## Ni4GeSi (Pmc2_1, no. 26)
r2SCAN results
formation energy: -0.39 eV atom⁻¹

## Mn3GeH (Pm-3m, no. 221)
r2SCAN results
formation energy: -0.14 eV atom⁻¹

## CeIrPb (P-62m, no. 189)
r2SCAN results
formation energy: -0.68 eV atom⁻¹

## FeVO3 (R3c)
r²SCAN+U results
formation energy: -2.10 eV atom⁻¹

## TlPaS3 (Pnma)
r²SCAN+rVV10 results
formation energy: -1.39 eV atom⁻¹

## uranium arsenide (Pm-3m, no. 221)
r2SCAN results
formation energy: -0.94 eV atom⁻¹
lab value: UAs (Fm-3m): formation enthalpy -234.3 kJ/mol, or -1.2142 eV/atom (298 K)

## Lu3NiPd2Ga3 (P-62m, no. 189)
r2SCAN results
formation energy: -0.83 eV atom⁻¹

## Na5LiBi2 (P4/nmm, no. 129)
r²SCAN+rVV10 results
formation energy: -0.51 eV atom⁻¹

## CN2S2Cl2 (P2_1/m, no. 11)
r²SCAN+D4 results
formation energy: 0.07 eV atom⁻¹

## SrInI3 (Cmcm, no. 63)
r²SCAN+rVV10 results
formation energy: -1.35 eV atom⁻¹

## Mn2Rh3As (Immm)
r2SCAN results
formation energy: -0.48 eV atom⁻¹

## Be4SiN4 (Cmcm, no. 63)
PBE results
formation energy: -1.07 eV atom⁻¹

## KHSiO3 (Cmce, no. 64)
r²SCAN+rVV10 results
formation energy: -2.38 eV atom⁻¹

## AgCuBr2 (P-4m2)
r²SCAN+rVV10 results
formation energy: -0.33 eV atom⁻¹

## BeCrO2 (P42/mmc)
r²SCAN+U results
formation energy: -2.42 eV atom⁻¹

## NaCuNb2S4 (R-3m, no. 166)
r2SCAN results
formation energy: -1.17 eV atom⁻¹

## CeIr2Si (I4_1/amd, no. 141)
PBE results
formation energy: -0.98 eV atom⁻¹

## thallium(I) arsenate (P6_3, no. 173)
r2SCAN results
formation energy: -1.19 eV atom⁻¹

## calcium bromide iodide (I4/m, no. 87)
PBE results
formation energy: -1.85 eV atom⁻¹

## MoFe3GaAl (P4/nmm, no. 129)
r2SCAN results
formation energy: -0.06 eV atom⁻¹

## Mn2NiBe (P4mm, no. 99)
r²SCAN+rVV10 results
formation energy: -0.15 eV atom⁻¹

## Cs3NaSn4 (Cmcm)
r2SCAN results
formation energy: -0.38 eV atom⁻¹

## Sr2Ag2C12Se3 (P1, no. 1)
r²SCAN+rVV10 results
formation energy: -0.48 eV atom⁻¹

## Tl2HgI4 (P2_1, no. 4)
r²SCAN+rVV10 results
formation energy: -0.56 eV atom⁻¹